LiInSi (F-43m), (211) surface / r2SCAN+rVV10 (remark: may be polar) / specific surface energy: 1.04 J/m2
Ca2Ge3O8 (R-3m), temperature: 300 / HSE06 / maximum directional lattice thermal conductivity κ_lat at T = 300 K (BTE with HSE06 force constants): 16.70 W/(m·K) / average isotopically pure lattice thermal conductivity at 300 K (BTE, HSE06): 15.36 W/(m·K) / HSE06-BTE ratio of four-phonon to total scattering for heat-conducting modes at T = 300 K: 1.9 % / MFP below which phonons contribute 50% of κ_lat at 300 K (HSE06, BTE): 60.1 nm / BTE-calculated a-axis lattice thermal conductivity κL at T = 300 K at the HSE06 level: 16.70 W/(m·K) / lattice thermal conductivity along the b axis at 300 K from the Boltzmann transport equation with HSE06: 16.70 W/(m·K)
cubic DyAs (Fm-3m, No. 225) / phonons alone in r2SCAN, at 300 K / electron MFP at 300 K from r²SCAN: 29.7 nm
Mg2HgCd (Fm-3m) / r²SCAN / atomic volume: 20.5 Å3/atom